Computed values

Within r2SCAN meta-GGA, the C-doped (11-24)[1-100] symmetric tilt GB in hcp Ru (ground-state interstitial site, Γ = 1/0.65 atoms/nm²) (remark: this method missed its lab check) is found to have a segregation energy relative to an interstitial site in bulk Ru (negative = favorable segregation) of -1.43 eV.